DFT results

When Hg$_7$ZnSSe$_7$ (P3m1, no. 156) is calculated with PET-MAD-S 1.6+D3(BJ) (machine-learned potential), the elastic stiffness coefficient c$_{44}$ is 12.55 GPa, the Hill-averaged Poisson ratio is 0.371, the polycrystalline longitudinal sound velocity is 3.028 km s⁻¹, the shear sound speed (polycrystalline) is 1.370 km s⁻¹ and the Debye temperature from elastic constants is 151.6 K.
When Mn$_2$LaGeSi (I4mm, no. 107) is calculated with SevenNet-0 (machine-learned potential), the elastic stiffness coefficient c$_{44}$ is 42.03 GPa, the Hill-averaged Poisson ratio is 0.335, the polycrystalline longitudinal sound velocity is 4.638 km s⁻¹, the shear sound speed (polycrystalline) is 2.309 km s⁻¹ and the Debye temperature from elastic constants is 296.1 K.
We ran PET-OMat-S (machine-learned potential) on Sn$_2$GePb$_5$ (P3m1, no. 156) and found that its elastic stiffness coefficient c$_{44}$ is 9.43 GPa, its Hill-averaged Poisson ratio is 0.340, its polycrystalline longitudinal sound velocity is 2.493 km s⁻¹, its shear sound speed (polycrystalline) is 1.226 km s⁻¹ and its Debye temperature from elastic constants is 120.6 K.
When ScZnAlO4 (R3m) is calculated with rigid-ion Morse (force field), the elastic stiffness coefficient c$_{44}$ is 78.00 GPa, the Hill-averaged Poisson ratio is 0.340, the polycrystalline longitudinal sound velocity is 8.143 km s⁻¹, the shear sound speed (polycrystalline) is 4.008 km s⁻¹ and the Debye temperature from elastic constants is 609.0 K.
When Hg$_5$S$_2$SeTe$_2$ (R3m, no. 160) is calculated with PET-OMat-S (machine-learned potential), the elastic stiffness coefficient c$_{44}$ is 12.73 GPa, the Hill-averaged Poisson ratio is 0.339, the polycrystalline longitudinal sound velocity is 2.814 km s⁻¹, the shear sound speed (polycrystalline) is 1.389 km s⁻¹ and the Debye temperature from elastic constants is 146.8 K.
We ran SevenNet-0 (machine-learned potential) on SnCu$_2$MgSe$_4$ (I$\bar{4}$, no. 82) and found that its elastic stiffness coefficient c$_{44}$ is 18.90 GPa, its Hill-averaged Poisson ratio is 0.376, its polycrystalline longitudinal sound velocity is 3.688 km s⁻¹, its shear sound speed (polycrystalline) is 1.645 km s⁻¹ and its Debye temperature from elastic constants is 189.6 K.
We ran MACE-MPA-0 (machine-learned potential) on Zn$_2$Pt$_2$LaCa (P$\bar{3}$m1, no. 164) and found that its elastic stiffness coefficient c$_{44}$ is 25.26 GPa, its Hill-averaged Poisson ratio is 0.350, its polycrystalline longitudinal sound velocity is 3.160 km s⁻¹, its shear sound speed (polycrystalline) is 1.517 km s⁻¹ and its Debye temperature from elastic constants is 181.2 K.
We ran PET-OMat-S (machine-learned potential) on Au$_3$Ba (R$\bar{3}$m, no. 166) and found that its elastic stiffness coefficient c$_{44}$ is 14.32 GPa, its Hill-averaged Poisson ratio is 0.355, its polycrystalline longitudinal sound velocity is 2.625 km s⁻¹, its shear sound speed (polycrystalline) is 1.245 km s⁻¹ and its Debye temperature from elastic constants is 139.0 K.
When Rb$_2$SCl$_6$ (Fm$\bar{3}$m, no. 225) is calculated with PBEsol, the elastic stiffness coefficient c$_{44}$ is 9.47 GPa, the Hill-averaged Poisson ratio is 0.258, the polycrystalline longitudinal sound velocity is 2.901 km s⁻¹, the shear sound speed (polycrystalline) is 1.656 km s⁻¹ and the Debye temperature from elastic constants is 183.7 K.
We ran PET-OMAD-S (machine-learned potential) on ZrHfN2 (P-6m2) and found that its elastic stiffness coefficient c$_{44}$ is 140.1 GPa, its Hill-averaged Poisson ratio is 0.239, its polycrystalline longitudinal sound velocity is 6.369 km s⁻¹, its shear sound speed (polycrystalline) is 3.731 km s⁻¹ and its Debye temperature from elastic constants is 545.1 K.
When KGeSb (P3m1, no. 156) is calculated with MACE-MPA-0 (machine-learned potential), the elastic stiffness coefficient c$_{44}$ is 12.43 GPa, the Hill-averaged Poisson ratio is 0.299, the polycrystalline longitudinal sound velocity is 3.375 km s⁻¹, the shear sound speed (polycrystalline) is 1.807 km s⁻¹ and the Debye temperature from elastic constants is 189.0 K.
We ran rVV10 on In$_4$SnSe$_7$ (P$\bar{3}$m1, no. 164) and found that its elastic stiffness coefficient c$_{44}$ is 11.07 GPa and its Hill-averaged Poisson ratio is 0.323.
We ran PET-MAD-S 1.6 (machine-learned potential) on TiHf$_3$Zr$_4$Ge$_4$ (I$\bar{4}$2m, no. 121) and found that its elastic stiffness coefficient c$_{44}$ is 47.81 GPa, its Hill-averaged Poisson ratio is 0.348, its polycrystalline longitudinal sound velocity is 4.250 km s⁻¹, its shear sound speed (polycrystalline) is 2.050 km s⁻¹ and its Debye temperature from elastic constants is 254.1 K.
We ran PBEsol on CsCl-type LaMg and found that its elastic stiffness coefficient c$_{44}$ is 39.23 GPa, its Hill-averaged Poisson ratio is 0.254, its polycrystalline longitudinal sound velocity is 3.817 km s⁻¹, its shear sound speed (polycrystalline) is 2.193 km s⁻¹ and its Debye temperature from elastic constants is 233.9 K.
When Pd$_4$Ag$_4$Ge (I4/mmm, no. 139) is calculated with MACE-MPA-0 (machine-learned potential), the elastic stiffness coefficient c$_{44}$ is 39.33 GPa, the Hill-averaged Poisson ratio is 0.368, the polycrystalline longitudinal sound velocity is 3.777 km s⁻¹, the shear sound speed (polycrystalline) is 1.723 km s⁻¹ and the Debye temperature from elastic constants is 227.4 K.
When In$_6$ZnSiN$_8$ (P$\bar{4}$2m, no. 111) is calculated with PET-MAD-S 1.6 (machine-learned potential), the elastic stiffness coefficient c$_{44}$ is 90.36 GPa, the Hill-averaged Poisson ratio is 0.315, the polycrystalline longitudinal sound velocity is 5.960 km s⁻¹, the shear sound speed (polycrystalline) is 3.096 km s⁻¹ and the Debye temperature from elastic constants is 426.7 K.